Compound, Space group, System, Method, Theoretical lowest direct bandgap [eV]
hafnium(IV) silicate, #216, -, HSE, 6.301
MgO8P2Sn, #12, "(010) biaxial strain, ε∥ = +1%, ε⊥ = 0", B3PW91, 5.177
C6H4INO, P21, -, HSE06+D3(BJ), 2.068
ordered CuZn0.5Cd0.5GaS3, #1, under biaxial strain of -2.4% in the (001) plane, evGW0@PBEsol, 1.367